NiAs-type RhBi (P63/mmc) by DFT (r2SCAN) → density 12.30 g cm⁻³, ΔE vs. competing phases -23 meV atom⁻¹, cohesion energy 4.03 eV atom⁻¹, N(EF) 0.60 per eV per atom [observed: density = 12.65 g/cm³ (pycnometric)]
LiIrCu (C2/m) by DFT (r2SCAN) → density 11.55 g cm⁻³, ΔE vs. competing phases 42 meV atom⁻¹, cohesion energy 4.34 eV atom⁻¹, N(EF) 0.50 per eV per atom